Calculated properties

[PBEsol+DMFT] PdNi2In (P4/mmm), ε_biax = +2% in the (001) plane, all other strains zero: largest lasting moment of a d shell in the paramagnet = 0.352 μB, largest instantaneous moment of a d shell = 1.014 μB, mass enhancement of the quasiparticles = 2.381
[DFT (LDA)] CuInSn6 (R-3): density of states within about 0.2 eV of the Fermi level = 0.463 states/eV per atom
[r2SCAN+D3(BJ)] beta-bismuth monoiodide: shortest distance from Bi to another atom = 3.029 Å
[MACE-MPA-0 (machine-learned potential)] PdZnO2 (R-3m), shear strain of +5.4% between the [1-100] and [0001] directions: energy relative to the unstrained cell = 2.912 meV/atom, shear stress = 1.417 GPa
[MS1] HfRhAgSn (F-43m), on the lattice of TiRhAgSn: density of states within about 0.2 eV of the Fermi level = 0.242 states/eV per atom, mean Fermi velocity = 3.152 10⁵ m/s
[DFT (PBEsol)] YNiGe2 (Cmcm): density of states within about 0.2 eV of the Fermi level = 0.411 states/eV per atom
[DFT (r2SCAN)] MgSc2Rh (P4/mmm): formation energy = -0.6 eV per atom
[PET-MAD-S 1.6 (machine-learned potential)] LiHfRh4Zn2 (P4/mmm) (remark: without LO-TO splitting): highest zone-center phonon = 438 cm⁻¹
[r2SCAN+rVV10] Ta6W5Ru (Immm): volume = 16 Å³ per atom
[PBEsol+D3(BJ)] BeCd5Te6 (P3m1), ε_biax = -1.2% in the (11-20) plane: calculated smallest direct gap = 0.773 eV
[hybrid DFT (HSE06)] ordered Hf0.75Ti0.25S2, freestanding sheet, biaxially strained in plane by +3% (remark: doubtful): energy relative to the unstrained cell = 20.10 meV/atom
[DFT (PBEsol)] ThSi2-type barium digermanide (I41/amd): density of states within about 0.2 eV of the Fermi level = 0.354 states/eV per atom
[optPBE-vdW] MnFe3Co2Ni2 (Amm2), at 15 GPa: density of states within about 0.2 eV of the Fermi level = 1.150 states/eV per atom, spin polarisation near the Fermi level = 20.99 %, largest spin moment on one atom = 2.109 μB
[DFT (PBEsol)] Sr2IrPt (R3m): density of states within about 0.2 eV of the Fermi level = 0.800 states/eV per atom, mean Fermi velocity = 2.933 10⁵ m/s
[AM05] YRu (Pm-3m), -2.25% uniaxial strain along [111]: volume = 19 Å³ per atom
[DFT (LDA)] Cs6TeSO8F2 (F-43m): calculated smallest direct gap = 2.211 eV
[DFT (r2SCAN)] Li5RuO4 (C2/m): mean distance from the Ru site to its 4 nearest neighbours = 1.958 Å
[SevenNet-0 (machine-learned potential)] MoAl8 (I4/mmm) (remark: doubtful: it relaxed to a cell whose proportions differ from the given one's by over 8%): elastic constant C11 = 91.59 GPa, elastic constant C12 = 93.96 GPa, elastic constant C13 = 76.33 GPa, elastic constant C33 = 99.04 GPa, elastic constant C44 = 3.91 GPa
[GW (G₀W₀@HSE06)] CdGeCl4 (C2/m), constrained to the CdGeBr4 lattice: calculated band gap = 5.1 eV
[vdW-DF2] magnesite (magnesium carbonate) (R-3c): calculated band gap = 4.8 eV
[DFT (LDA)] Hf2CSe MAX phase, ε_biax = +2.4% in the (0001) plane: density of states within about 0.2 eV of the Fermi level = 0.185 states/eV per atom
[r2SCAN+D3(BJ)] ZrMo2O8 (C2/m), +1.6% uniaxial strain along [001], other dimensions held: hole mass (harmonic mean over directions) = 2.270 m_e, energy relative to the unstrained cell = -0.023 meV/atom, uniaxial stress, positive in tension = 0.285 GPa
[DFT (PBEsol)] Ca2Co3Cd (R-3m), magnetic moments in a 120° arrangement: mean distance to the nearest neighbour = 2.718 Å
[mTASK] FeNi9Cu2 (P4/mmm), uniaxial strain ε = -1.2% along [001]: density of states within about 0.4 eV of the Fermi level = 0.854 states/eV per atom, spin polarisation near the Fermi level = -68.22 %, largest spin moment on one atom = 3.296 μB
[HSE12s+SOC] Mg3Pd4Hg2 (P-3m1): calculated band gap = 0.0 eV
[BLYP] MnFeF6 (R-3), constrained to the MnNiF6 lattice: density of states within about 0.2 eV of the Fermi level = 0.668 states/eV per atom, spin polarisation near the Fermi level = -99.95 %, largest spin moment on one atom = 3.788 μB
[DFT (PBEsol)] Gd3AlO (P-4m2), at p = 3 GPa: magnetic moment = 0.0 μB per atom
[PBEsol0] Mg4La4N4SO3 (Cm): calculated band gap = 2.5 eV
[DFT (PBEsol)] In5Al3N4Sb4 (R3m): formation energy = 0.0 eV per atom
[LDA (VWN)] MoIrCo6 (P4/mmm): magnetic moment = 0.5 μB per atom
[hybrid DFT (HSE06)] CuAgGa4As2Te4 (C222), at p = 4 GPa: calculated band gap = 1.0 eV
[TM] W3MoCu2Al10 (P4/mmm), ε_biax = -1% in the (001) plane (remark: doubtful: the average over energy may be far from the value at the Fermi level itself, and can even change the other way): density of states within about 0.4 eV of the Fermi level = 0.155 states/eV per atom